DFT results

## intermetallic Y₂ScGa₂ [P4/mbm, No. 127], neutral gallium monovacancy, 30-atom cell, chemical potentials of the pure elements
PET-OMAD-S (machine-learned potential) results
formation enthalpy: 2.02 eV

## Ge₄Si₃ [I4̄m2, No. 119], neutral hydrogen in an interstitial position, supercell size: 28 atoms, chemical potential limit: Si-rich
r²SCAN results
formation enthalpy: 1.71 eV

## intermetallic CoCuAl₃ [R3m, No. 160], neutral aluminum monovacancy (next to 9 Al and 3 Cu), 35-atom cell, chemical potentials of the pure elements
GGA-PBEsol results
formation enthalpy: 0.89 eV

## Ti₆N₂O [P3̄1m, No. 162], neutral nitrogen monovacancy, 27-atom cell, chemical potentials of the pure elements
HSE results
remark: doubtful: it includes the strain energy of another functional's geometry
formation enthalpy: 4.15 eV